Simulation summary

β-silicon nitride in P6₃/m, no. 176, Cr dopant on a Si site, charge -1, spin 3/2, about Cs symmetry, nucleus: N with 2 Si at 1.70 Å and 1 Cr at 1.89 Å, 1.89 Å from the atom with the most spin; r2SCAN on HSE06 geometries; quadrupolar coupling constant CQ for nitrogen-14: -1.53 MHz; spin-up minus spin-down electron count in the atom's Voronoi cell: 0.031 electrons